Simulation summary

DyGa in Cmcm, (010) surface by r2SCAN → adsorption energy of the undissociated NH<sub>3</sub> molecule with the r²SCAN meta-GGA -0.95 eV
HfNi<sub>6</sub>Si<sub>4</sub> in R-3m, No. 166, (0001) facet by r2SCAN → adsorption energy of the undissociated NH<sub>3</sub> molecule with the r²SCAN meta-GGA -0.43 eV
AlTi<sub>2</sub>V<sub>2</sub>N<sub>3</sub> in P6<sub>3</sub>/mmc, No. 194, (10-10) facet by r2SCAN → adsorption energy of the undissociated NH<sub>3</sub> molecule with the r²SCAN meta-GGA -0.86 eV
BaAu<sub>3</sub>In<sub>3</sub> in Pmmn, No. 59, (001) facet by r2SCAN → adsorption energy of the undissociated NH<sub>3</sub> molecule with the r²SCAN meta-GGA -0.63 eV
NbMnP in Pnma, No. 62, (210) facet by r2SCAN → adsorption energy of the undissociated NH<sub>3</sub> molecule with the r²SCAN meta-GGA -1.18 eV
Au<sub>2</sub>AsP<sub>2</sub> in C2/m, No. 12, (010) facet by r2SCAN → adsorption energy of the undissociated NH<sub>3</sub> molecule with the r²SCAN meta-GGA -0.64 eV
Zr<sub>2</sub>TiC<sub>3</sub> in P-3m1, No. 164, (10-12) facet by r2SCAN → adsorption energy of the undissociated NH<sub>3</sub> molecule with the r²SCAN meta-GGA -0.85 eV
Mg2Cu3Si in P63/mmc, (10-12) surface by r2SCAN → adsorption energy of the undissociated NH<sub>3</sub> molecule with the r²SCAN meta-GGA -1.06 eV
Y<sub>5</sub>P<sub>4</sub>Se in Immm, No. 71, (010) facet by r2SCAN → adsorption energy of the undissociated NH<sub>3</sub> molecule with the r²SCAN meta-GGA -1.00 eV
La<sub>3</sub>Sn in Pm-3m, No. 221, (111) facet by r2SCAN → adsorption energy of the undissociated NH<sub>3</sub> molecule with the r²SCAN meta-GGA -0.69 eV
CeCu2Ge2 in I4/mmm, no. 139, (103) surface by r2SCAN → adsorption energy of the undissociated NH<sub>3</sub> molecule with the r²SCAN meta-GGA -0.88 eV
Cu<sub>3</sub>SiTe<sub>4</sub> in I-42m, No. 121, (102) facet by r2SCAN → adsorption energy of the undissociated NH<sub>3</sub> molecule with the r²SCAN meta-GGA -1.39 eV
NiZnGa<sub>4</sub> in I4/mcm, No. 140, (110) facet by r2SCAN → adsorption energy of the undissociated NH<sub>3</sub> molecule with the r²SCAN meta-GGA -0.55 eV
Sc<sub>2</sub>SiS in R-3m, No. 166, (10-14) facet by r2SCAN → adsorption energy of the undissociated NH<sub>3</sub> molecule with the r²SCAN meta-GGA -0.97 eV
ZrV<sub>2</sub>N in P4/nmm, No. 129, (001) facet by r2SCAN → adsorption energy of the undissociated NH<sub>3</sub> molecule with the r²SCAN meta-GGA -0.69 eV
Hf<sub>4</sub>NbN<sub>4</sub> in I4/m, No. 87, (001) facet by r2SCAN → adsorption energy of the undissociated NH<sub>3</sub> molecule with the r²SCAN meta-GGA -0.99 eV
Zr<sub>3</sub>TaN<sub>4</sub> in R-3m, No. 166, (01-18) facet by r2SCAN → adsorption energy of the undissociated NH<sub>3</sub> molecule with the r²SCAN meta-GGA -0.92 eV
SrCu<sub>4</sub>Si in Cmmm, No. 65, (010) facet by r2SCAN → adsorption energy of the undissociated NH<sub>3</sub> molecule with the r²SCAN meta-GGA -0.68 eV
cubic Laves phase HfFe<sub>2</sub>, (311) facet by r2SCAN → adsorption energy of the undissociated NH<sub>3</sub> molecule with the r²SCAN meta-GGA -1.30 eV
Sc3S4 in I4/mmm, (100) surface by r2SCAN → adsorption energy of the undissociated NH<sub>3</sub> molecule with the r²SCAN meta-GGA -1.05 eV
Y<sub>3</sub>Ni<sub>4</sub>P<sub>4</sub> in Immm, No. 71, (121) facet by r2SCAN → adsorption energy of the undissociated NH<sub>3</sub> molecule with the r²SCAN meta-GGA -1.04 eV
ScTiO in P4/nmm, No. 129, (110) facet by r2SCAN → adsorption energy of the undissociated NH<sub>3</sub> molecule with the r²SCAN meta-GGA -1.04 eV
LaAu<sub>4</sub>Ge<sub>2</sub> in Cmmm, No. 65, (010) facet by r2SCAN → adsorption energy of the undissociated NH<sub>3</sub> molecule with the r²SCAN meta-GGA -0.85 eV
cubic perovskite SrFeO3 in Pm-3m, (211) surface by r2SCAN → adsorption energy of the undissociated NH<sub>3</sub> molecule with the r²SCAN meta-GGA -0.82 eV
Hf<sub>4</sub>BN<sub>2</sub> in C2/m, No. 12, (31-1) facet by r2SCAN → adsorption energy of the undissociated NH<sub>3</sub> molecule with the r²SCAN meta-GGA -1.00 eV
MgCoGe<sub>2</sub> in Cmcm, No. 63, (010) facet by r2SCAN → adsorption energy of the undissociated NH<sub>3</sub> molecule with the r²SCAN meta-GGA -1.12 eV
FeCo<sub>6</sub>Al<sub>5</sub> in Cmmm, No. 65, (010) facet by r2SCAN → adsorption energy of the undissociated NH<sub>3</sub> molecule with the r²SCAN meta-GGA -0.63 eV
Sc<sub>2</sub>Ta<sub>2</sub>C<sub>3</sub> in R-3m, No. 166, (0001) facet by r2SCAN → adsorption energy of the undissociated NH<sub>3</sub> molecule with the r²SCAN meta-GGA -1.00 eV
Ba2AlSi in Amm2, (010) surface by r2SCAN → adsorption energy of the undissociated NH<sub>3</sub> molecule with the r²SCAN meta-GGA -0.77 eV
Th<sub>5</sub>Pb<sub>4</sub> in P6<sub>3</sub>/mcm, No. 193, (10-10) facet by r2SCAN → adsorption energy of the undissociated NH<sub>3</sub> molecule with the r²SCAN meta-GGA -1.07 eV
Ca<sub>7</sub>Ge<sub>3</sub>O<sub>2</sub> in Cmmm, No. 65, (010) facet by r2SCAN → adsorption energy of the undissociated NH<sub>3</sub> molecule with the r²SCAN meta-GGA -0.79 eV
Li<sub>2</sub>Ba<sub>3</sub>In<sub>5</sub> in P4/mbm, No. 127, (110) facet by r2SCAN → adsorption energy of the undissociated NH<sub>3</sub> molecule with the r²SCAN meta-GGA -0.78 eV